First-principles data

We ran r2SCAN meta-GGA on an H atom (neighbours Ga at 1.60 Å (which has 3 O); nearest O at 2.71 and 2.79 Å) at an O vacancy holding one H (charge +1; as H on metal; the missing O was bonded to 1 Ga and 2 Zn; nearest metals Ga at 1.7 Å, Zn at 2.2 Å, Zn at 2.3 Å, Ga at 3.2 Å and Ga at 3.4 Å) in amorphous InGaZnO4 (remark: such values missed their lab check, which had only other elements; a learned potential made the glass) and found that its quadrupole coupling C_Q of ²H is 0.068 MHz and its field-gradient asymmetry η is 0.08.
When an H atom (neighbours Ga at 1.69 Å (which has 3 O), In at 1.98 Å (4 O); nearest O at 2.69 and 2.77 Å) at an O vacancy holding one H (charge +1; as H on metal; the missing O was bonded to 2 In, 1 Ga and 1 Zn; nearest metals Ga at 1.7 Å, In at 2.1 Å, In at 2.6 Å, Zn at 2.6 Å and Ga at 3.7 Å) in amorphous In-Ga-Zn-O (In:Ga:Zn = 1:3:2) is calculated with r2SCAN meta-GGA (remark: such values missed their lab check, which had only other elements; a learned potential made the glass), the quadrupole coupling C_Q of ²H is 0.061 MHz and the field-gradient asymmetry η is 0.34.
When an H atom (of a hydroxyl; nearest O at 0.977 and 2.03 Å; its O has Zn at 2.09 Å (which has 4 O), In at 2.16 Å (6 O), Zn at 2.18 Å (6 O)) at interstitial H (charge +1; as a hydroxyl; nearest metals Zn at 2.4 Å, Zn at 2.6 Å, In at 2.7 Å, In at 2.7 Å and In at 2.8 Å) in amorphous In-Ga-Zn-O (In:Ga:Zn = 2:2:1) is calculated with LAK on r²SCAN geometries (remark: such values missed their lab check, which had only other elements; a learned potential made the glass), the quadrupole coupling C_Q of ²H is 0.261 MHz and the field-gradient asymmetry η is 0.03.
We ran HSE06 on r²SCAN geometries on an H atom (neighbours In at 1.73 Å (which has 4 O), In at 2.20 Å (5 O); nearest O at 2.26 and 2.60 Å) at interstitial H (charge -1; as H on metal; nearest metals In at 1.7 Å, In at 2.2 Å, Zn at 2.3 Å, Zn at 3.4 Å and In at 3.5 Å) in amorphous In-Ga-Zn oxide (In:Ga:Zn = 10:1:1) (remark: such values missed their lab check, which had only other elements; a learned potential made the glass; usually not the lowest form at this charge; includes a lasting rearrangement of the glass) and found that its quadrupole coupling C_Q of ²H is 0.063 MHz and its field-gradient asymmetry η is 0.19.